{"formula": "D03 FeCo3", "case": "double counting: fixed, kelvin: 600", "xc": "r2SCAN+DMFT at 600 K with a fixed double counting, paramagnetic", "energy gap from paramagnetic DMFT [eV]": 0.0, "maximum single-axis long-lived local moment of the paramagnetic phase from DMFT [Bohr magnetons]": 2.20, "highest DMFT-calculated instantaneous local moment along the quantization axis [Bohr magnetons]": 2.58}
{"formula": "Ti3NbFe6Sb4", "sg": "Cmm2", "case": "double counting: fixed, bands: r2scan, kelvin: 600", "xc": "r2SCAN+DMFT at 600 K with a fixed double counting, paramagnetic", "energy gap from paramagnetic DMFT [eV]": 0.0, "maximum single-axis long-lived local moment of the paramagnetic phase from DMFT [Bohr magnetons]": 0.73, "highest DMFT-calculated instantaneous local moment along the quantization axis [Bohr magnetons]": 1.74}
{"formula": "V3MnC2", "sg": "Pc", "case": "double counting: fixed, bands: r2scan, kelvin: 600", "xc": "r2SCAN+DMFT at 600 K with a fixed double counting, paramagnetic", "energy gap from paramagnetic DMFT [eV]": 0.0, "mass enhancement m*/m from DFT+DMFT": 1.47, "Sommerfeld coefficient γ per formula unit from DMFT [mJ/(mol K²)]": 14.8, "DMFT local moment m_loc on long timescales [Bohr magnetons]": 0.67, "instantaneous local moment from dynamical mean-field theory [Bohr magnetons]": 2.11}
{"formula": "WTc2O7", "sg": "I-4m2", "case": "j: 0.9, double counting: following, bands: r2scan, kelvin: 600", "xc": "r2SCAN+DMFT at 600 K with J = 0.9 eV, paramagnetic", "energy gap from paramagnetic DMFT [eV]": 0.0, "maximum single-axis long-lived local moment of the paramagnetic phase from DMFT [Bohr magnetons]": 0.85, "highest DMFT-calculated instantaneous local moment along the quantization axis [Bohr magnetons]": 2.01}
{"formula": "MnTh2N3", "sg": "Immm", "case": "double counting: following, bands: pbesol, kelvin: 600", "xc": "PBEsol+DMFT at 600 K, paramagnetic", "energy gap from paramagnetic DMFT [eV]": 0.0, "DMFT local moment m_loc on long timescales [Bohr magnetons]": 2.73, "instantaneous local moment from dynamical mean-field theory [Bohr magnetons]": 3.09}
{"formula": "Ti9N", "sg": "R-3m", "case": "u: 3.7, double counting: fixed, bands: pbesol, kelvin: 600", "xc": "PBEsol+DMFT at 600 K with U = 3.7 eV and a fixed double counting, paramagnetic", "energy gap from paramagnetic DMFT [eV]": 0.0, "mass enhancement m*/m from DFT+DMFT": 1.24, "Sommerfeld coefficient γ per formula unit from DMFT [mJ/(mol K²)]": 43.9, "maximum single-axis long-lived local moment of the paramagnetic phase from DMFT [Bohr magnetons]": 0.27, "highest DMFT-calculated instantaneous local moment along the quantization axis [Bohr magnetons]": 1.70}
{"formula": "Sc4Fe7Si", "sg": "P-3m1", "case": "double counting: fixed, bands: pbesol, kelvin: 600", "xc": "PBEsol+DMFT at 600 K with a fixed double counting, paramagnetic", "energy gap from paramagnetic DMFT [eV]": 0.0, "mass enhancement m*/m from DFT+DMFT": 2.29, "Sommerfeld coefficient γ per formula unit from DMFT [mJ/(mol K²)]": 113.4, "maximum single-axis long-lived local moment of the paramagnetic phase from DMFT [Bohr magnetons]": 1.01, "highest DMFT-calculated instantaneous local moment along the quantization axis [Bohr magnetons]": 2.04}
{"formula": "L10 NiCu", "sg": "P4/mmm", "case": "u: 4.0, double counting: fixed, bands: r2scan, kelvin: 600", "xc": "r2SCAN+DMFT at 600 K with U = 4 eV and a fixed double counting, paramagnetic", "energy gap from paramagnetic DMFT [eV]": 0.0, "mass enhancement m*/m from DFT+DMFT": 1.21, "Sommerfeld coefficient γ per formula unit from DMFT [mJ/(mol K²)]": 4.0, "maximum single-axis long-lived local moment of the paramagnetic phase from DMFT [Bohr magnetons]": 0.13, "highest DMFT-calculated instantaneous local moment along the quantization axis [Bohr magnetons]": 0.95}
{"formula": "HfCoSn", "sg": "P-62m", "case": "double counting: fixed, bands: pbesol, kelvin: 600", "xc": "PBEsol+DMFT at 600 K with a fixed double counting, paramagnetic", "energy gap from paramagnetic DMFT [eV]": 0.0, "mass enhancement m*/m from DFT+DMFT": 1.34, "Sommerfeld coefficient γ per formula unit from DMFT [mJ/(mol K²)]": 3.0, "maximum single-axis long-lived local moment of the paramagnetic phase from DMFT [Bohr magnetons]": 0.22, "highest DMFT-calculated instantaneous local moment along the quantization axis [Bohr magnetons]": 1.44}
{"formula": "Cs3MnI5", "sg": "I4/mcm", "case": "double counting: following, kelvin: 600", "xc": "PBEsol+DMFT at 600 K, paramagnetic", "energy gap from paramagnetic DMFT [eV]": 4.6, "maximum single-axis long-lived local moment of the paramagnetic phase from DMFT [Bohr magnetons]": 4.80, "highest DMFT-calculated instantaneous local moment along the quantization axis [Bohr magnetons]": 4.84}
{"formula": "Ti3Mn5Al", "sg": "C2/m", "case": "double counting: fixed, bands: pbesol, kelvin: 600", "xc": "PBEsol+DMFT at 600 K with a fixed double counting, paramagnetic", "energy gap from paramagnetic DMFT [eV]": 0.0, "mass enhancement m*/m from DFT+DMFT": 2.00, "Sommerfeld coefficient γ per formula unit from DMFT [mJ/(mol K²)]": 52.4, "maximum single-axis long-lived local moment of the paramagnetic phase from DMFT [Bohr magnetons]": 1.08, "highest DMFT-calculated instantaneous local moment along the quantization axis [Bohr magnetons]": 2.35}
{"formula": "YMn2Si2C", "sg": "P4/mmm", "case": "double counting: fixed, bands: r2scan, kelvin: 600", "xc": "r2SCAN+DMFT at 600 K with a fixed double counting, paramagnetic", "energy gap from paramagnetic DMFT [eV]": 0.0, "DMFT local moment m_loc on long timescales [Bohr magnetons]": 0.55, "instantaneous local moment from dynamical mean-field theory [Bohr magnetons]": 1.94}
{"formula": "K2Cu4Co2S5", "sg": "I4/mmm", "case": "double counting: fixed, bands: r2scan, kelvin: 600", "xc": "r2SCAN+DMFT at 600 K with a fixed double counting, paramagnetic", "energy gap from paramagnetic DMFT [eV]": 0.0}
{"formula": "Ti2Mn3Al", "sg": "P6_3/mmc", "case": "double counting: fixed, bands: r2scan, kelvin: 600", "xc": "r2SCAN+DMFT at 600 K with a fixed double counting, paramagnetic", "energy gap from paramagnetic DMFT [eV]": 0.0, "mass enhancement m*/m from DFT+DMFT": 1.50, "maximum single-axis long-lived local moment of the paramagnetic phase from DMFT [Bohr magnetons]": 0.48, "highest DMFT-calculated instantaneous local moment along the quantization axis [Bohr magnetons]": 2.09}
{"formula": "FeNi3As8", "sg": "P2/m", "case": "double counting: fixed, bands: r2scan, kelvin: 600", "xc": "r2SCAN+DMFT at 600 K with a fixed double counting, paramagnetic", "energy gap from paramagnetic DMFT [eV]": 0.0, "mass enhancement m*/m from DFT+DMFT": 1.28, "Sommerfeld coefficient γ per formula unit from DMFT [mJ/(mol K²)]": 10.0, "maximum single-axis long-lived local moment of the paramagnetic phase from DMFT [Bohr magnetons]": 0.30, "highest DMFT-calculated instantaneous local moment along the quantization axis [Bohr magnetons]": 1.65}
{"formula": "HfCr4", "sg": "P4/nmm", "case": "double counting: fixed, bands: r2scan, kelvin: 600", "xc": "r2SCAN+DMFT at 600 K with a fixed double counting, paramagnetic", "energy gap from paramagnetic DMFT [eV]": 0.0, "mass enhancement m*/m from DFT+DMFT": 1.27, "Sommerfeld coefficient γ per formula unit from DMFT [mJ/(mol K²)]": 18.3, "maximum single-axis long-lived local moment of the paramagnetic phase from DMFT [Bohr magnetons]": 0.33, "highest DMFT-calculated instantaneous local moment along the quantization axis [Bohr magnetons]": 2.02}
{"formula": "Ni3Pd2Cu3", "sg": "R-3m", "case": "double counting: fixed, bands: r2scan, kelvin: 600", "xc": "r2SCAN+DMFT at 600 K with a fixed double counting, paramagnetic", "energy gap from paramagnetic DMFT [eV]": 0.0, "maximum single-axis long-lived local moment of the paramagnetic phase from DMFT [Bohr magnetons]": 0.32, "highest DMFT-calculated instantaneous local moment along the quantization axis [Bohr magnetons]": 1.00}
{"formula": "TaMn2C2", "sg": "R-3m", "case": "double counting: fixed, bands: r2scan, kelvin: 600", "xc": "r2SCAN+DMFT at 600 K with a fixed double counting, paramagnetic", "energy gap from paramagnetic DMFT [eV]": 0.0, "highest DMFT-calculated instantaneous local moment along the quantization axis [Bohr magnetons]": 2.25}
{"formula": "ScZr2NbFe8", "sg": "R3m", "case": "u: 6.2, double counting: fixed, bands: r2scan, kelvin: 600", "xc": "r2SCAN+DMFT at 600 K with U = 6.2 eV and a fixed double counting, paramagnetic", "energy gap from paramagnetic DMFT [eV]": 0.0, "maximum single-axis long-lived local moment of the paramagnetic phase from DMFT [Bohr magnetons]": 0.80, "highest DMFT-calculated instantaneous local moment along the quantization axis [Bohr magnetons]": 1.97}
{"formula": "ZrNbMn4", "sg": "F-43m", "case": "double counting: fixed, bands: r2scan, kelvin: 600", "xc": "r2SCAN+DMFT at 600 K with a fixed double counting, paramagnetic", "energy gap from paramagnetic DMFT [eV]": 0.0}
{"formula": "V8GaC4", "sg": "C2/m", "xc": "PBEsol+DMFT at 600 K with a fixed double counting, paramagnetic", "energy gap from paramagnetic DMFT [eV]": 0.0, "mass enhancement m*/m from DFT+DMFT": 1.24, "Sommerfeld coefficient γ per formula unit from DMFT [mJ/(mol K²)]": 29.9, "highest DMFT-calculated instantaneous local moment along the quantization axis [Bohr magnetons]": 1.81, "maximum single-axis long-lived local moment of the paramagnetic phase from DMFT [Bohr magnetons]": 0.18}
{"formula": "HfTiMn3SiH3", "sg": "R3m", "case": "double counting: fixed, bands: r2scan, kelvin: 600", "xc": "r2SCAN+DMFT at 600 K with a fixed double counting, paramagnetic", "energy gap from paramagnetic DMFT [eV]": 0.0, "maximum single-axis long-lived local moment of the paramagnetic phase from DMFT [Bohr magnetons]": 0.84, "highest DMFT-calculated instantaneous local moment along the quantization axis [Bohr magnetons]": 2.07}
{"formula": "Sr8Mo8O23", "sg": "I4/mmm", "case": "double counting: following, bands: pbesol, kelvin: 600", "xc": "PBEsol+DMFT at 600 K, paramagnetic", "energy gap from paramagnetic DMFT [eV]": 0.0, "mass enhancement m*/m from DFT+DMFT": 1.84, "Sommerfeld coefficient γ per formula unit from DMFT [mJ/(mol K²)]": 92.1, "maximum single-axis long-lived local moment of the paramagnetic phase from DMFT [Bohr magnetons]": 1.07, "highest DMFT-calculated instantaneous local moment along the quantization axis [Bohr magnetons]": 2.02}
{"formula": "CrCoP", "sg": "P-62m", "case": "double counting: fixed, bands: r2scan, kelvin: 600", "xc": "r2SCAN+DMFT at 600 K with a fixed double counting, paramagnetic", "energy gap from paramagnetic DMFT [eV]": 0.0, "DMFT local moment m_loc on long timescales [Bohr magnetons]": 1.39, "instantaneous local moment from dynamical mean-field theory [Bohr magnetons]": 2.4}
{"formula": "Nb2Mn3Zn", "sg": "P6_3/mmc", "case": "double counting: fixed, bands: r2scan, kelvin: 600", "xc": "r2SCAN+DMFT at 600 K with a fixed double counting, paramagnetic", "energy gap from paramagnetic DMFT [eV]": 0.0, "maximum single-axis long-lived local moment of the paramagnetic phase from DMFT [Bohr magnetons]": 0.83, "highest DMFT-calculated instantaneous local moment along the quantization axis [Bohr magnetons]": 2.22}
{"formula": "Ni4AlSi3", "sg": "P-6m2", "case": "double counting: fixed, bands: r2scan, kelvin: 600", "xc": "r2SCAN+DMFT at 600 K with a fixed double counting, paramagnetic", "energy gap from paramagnetic DMFT [eV]": 0.0, "mass enhancement m*/m from DFT+DMFT": 1.11, "Sommerfeld coefficient γ per formula unit from DMFT [mJ/(mol K²)]": 4.2, "maximum single-axis long-lived local moment of the paramagnetic phase from DMFT [Bohr magnetons]": 0.02, "highest DMFT-calculated instantaneous local moment along the quantization axis [Bohr magnetons]": 0.94}
{"formula": "Mo2FeBe2", "sg": "P4/mbm", "case": "double counting: fixed, bands: r2scan, kelvin: 600", "xc": "r2SCAN+DMFT at 600 K with a fixed double counting, paramagnetic", "energy gap from paramagnetic DMFT [eV]": 0.0, "maximum single-axis long-lived local moment of the paramagnetic phase from DMFT [Bohr magnetons]": 1.60, "highest DMFT-calculated instantaneous local moment along the quantization axis [Bohr magnetons]": 2.19}
{"formula": "Zr2FeSi2", "sg": "P4/mbm", "case": "double counting: fixed, bands: r2scan, kelvin: 600", "xc": "r2SCAN+DMFT at 600 K with a fixed double counting, paramagnetic", "energy gap from paramagnetic DMFT [eV]": 0.0, "maximum single-axis long-lived local moment of the paramagnetic phase from DMFT [Bohr magnetons]": 1.33, "highest DMFT-calculated instantaneous local moment along the quantization axis [Bohr magnetons]": 2.06}
{"formula": "Co2Ni", "sg": "Cmcm", "case": "double counting: fixed, bands: pbesol, kelvin: 600", "xc": "PBEsol+DMFT at 600 K with a fixed double counting, paramagnetic", "energy gap from paramagnetic DMFT [eV]": 0.0, "mass enhancement m*/m from DFT+DMFT": 2.21, "Sommerfeld coefficient γ per formula unit from DMFT [mJ/(mol K²)]": 56.6, "maximum single-axis long-lived local moment of the paramagnetic phase from DMFT [Bohr magnetons]": 0.87, "highest DMFT-calculated instantaneous local moment along the quantization axis [Bohr magnetons]": 1.64}
{"formula": "YMnC", "sg": "Pnma", "case": "double counting: fixed, bands: pbesol, kelvin: 600", "xc": "PBEsol+DMFT at 600 K with a fixed double counting, paramagnetic", "energy gap from paramagnetic DMFT [eV]": 0.0, "mass enhancement m*/m from DFT+DMFT": 1.60, "Sommerfeld coefficient γ per formula unit from DMFT [mJ/(mol K²)]": 7.9, "maximum single-axis long-lived local moment of the paramagnetic phase from DMFT [Bohr magnetons]": 0.56, "highest DMFT-calculated instantaneous local moment along the quantization axis [Bohr magnetons]": 1.96}
{"formula": "Fe4CoSiB2", "sg": "I4/mcm", "case": "double counting: fixed, bands: r2scan, kelvin: 600", "xc": "r2SCAN+DMFT at 600 K with a fixed double counting, paramagnetic", "energy gap from paramagnetic DMFT [eV]": 0.0, "maximum single-axis long-lived local moment of the paramagnetic phase from DMFT [Bohr magnetons]": 0.75, "highest DMFT-calculated instantaneous local moment along the quantization axis [Bohr magnetons]": 1.86}
{"formula": "NiCo2S6", "sg": "Pbca", "case": "double counting: fixed, bands: r2scan, kelvin: 600", "xc": "r2SCAN+DMFT at 600 K with a fixed double counting, paramagnetic", "energy gap from paramagnetic DMFT [eV]": 0.0, "maximum single-axis long-lived local moment of the paramagnetic phase from DMFT [Bohr magnetons]": 0.68, "highest DMFT-calculated instantaneous local moment along the quantization axis [Bohr magnetons]": 1.45}